Ti₂AlB₂ [P6̄m2, #187]
functional: r2SCAN
ρ(300 K) for 8 nm × 8 nm wire from r2SCAN: 21.5 micro-ohm cm